* Ta2VCu in P42/mmc: r2SCAN density 12.72 g/cm^3, mean distance to the closest neighbouring atom 2.558 angstrom, lattice parameter a 5.034 angstrom, length of lattice vector c 4.909 angstrom, average distance from Ta to its 14 nearest neighbors 2.899 angstrom
* LaYTe2F2 in P2/m: r2SCAN V/N 26.6 Å^3/atom
* MnFePtGa in F-43m: HSE06 (remark: doubtful) lowest q = 0 optical phonon frequency ν<sub>opt</sub> (minus sign if imaginary) -157.7 cm-1
* orthorhombic V<sub>5</sub>Ge (vanadium germanide) in Cmmm: LDA average DOS within approximately ±0.2 eV of the Fermi level 0.897 states/eV per atom
* tetragonal Sc<sub>3</sub>CuP<sub>2</sub>Te<sub>2</sub> in P-4m2: HISS average electron effective mass 1.17 m_e
* orthorhombic ordered Mg<sub>0.2</sub>Zn<sub>0.8</sub>S<sub>0.6</sub>Te<sub>0.4</sub> in Imm2, -2% axial strain in the [100] direction: r2SCAN computed direct band gap 1.517 eV
* orthorhombic LuMoN<sub>3</sub> (lutetium molybdenum nitride) in Ama2: PET-OMat-S (machine-learned potential) bulk elastic modulus 137 GPa
* tetragonal AuAlI<sub>4</sub> (gold aluminum iodide) in I-4: PBEsol V/N 37.4 Å^3/atom
* cubic TiCr<sub>3</sub>N<sub>4</sub> (titanium chromium nitride) in Pm-3m: AM05 (remark: not the ground state; doubtful: it includes the strain energy of another functional's geometry) energy of mixing ΔE<sub>mix</sub> (reference states: TiN and CrN, both in space group Fm-3m) -39.28 meV/atom
* monoclinic InCaO<sub>2</sub>I in C2/m: HSE06 computed direct band gap 3.046 eV
* LiNbO3-type zinc metagermanate in R3c: r2SCAN mean electronic dielectric constant ε<sub>∞</sub> 4.293, polarization-averaged long-wavelength refractive index 2.072, birefringence Δn (n<sub>e</sub> − n<sub>o</sub>) -0.025
* trigonal Pd-Au-Ag-Sn compound PdAuAgSn<sub>2</sub> in P3m1, fixed PdAuCuSn<sub>2</sub> cell: HSE06 average DOS within approximately ±0.2 eV of the Fermi level 0.236 states/eV per atom
* rhombohedral Sn<sub>7</sub>STe<sub>6</sub> in R-3m: MACE-MPA-0 (machine-learned potential) lowest q = 0 optical phonon frequency ν<sub>opt</sub> (minus sign if imaginary) -40.42 cm-1
* LuInF4 in C2/c: PBEsol static dielectric constant 16.5
* triclinic MnHfF<sub>6</sub> (manganese hafnium fluoride) in P-1: HISS (remark: doubtful) m<sub>h</sub>* (harmonic average over directions) 1.629 m_e, largest normal-mode wavenumber at the simulation cell's Brillouin-zone center 662.8 cm-1, maximum local spin moment 4.504 μB
* In8P5Sb3 in Pm: PET-OMAD-S (machine-learned potential) (remark: without LO-TO splitting) highest-frequency Γ mode without LO–TO splitting 315 cm-1